Simulation summary

Crystal & System & Functional & Result \\
\hline
CH$_{3}$NH$_{2}$ on η2-CuAl(001), Al/Cu termination, axes chosen so that b < c < a & - & rev-vdW-DF2 & shortest bond from adsorbate N to surface Al 2.06 Å; C-H bond length within the adsorbate 1.10 Å; C-N bond length within the adsorbate 1.49 Å; N-H bond length within the adsorbate 1.03 Å \\
NH$_{2}$ adsorbed on (110)-oriented, Al/Co-terminated CoAl after prior adsorption of 3.3 I atoms per nm² & surface cell area 0.91 nm² & rev-vdW-DF2 & shortest bond from adsorbate N to surface Al 1.93 Å; shortest bond from adsorbate N to surface Co 2.01 Å; longest N-H bond length within the adsorbate 1.03 Å \\
adsorbed CH$_{3}$NH$_{2}$ on Al-terminated Ni$_{2}$Al$_{3}$(10-11) & - & rev-vdW-DF2 & shortest bond from adsorbate N to surface Al 2.07 Å; C-H bond length within the adsorbate 1.10 Å; C-N bond length within the adsorbate 1.49 Å; N-H bond length within the adsorbate 1.03 Å \\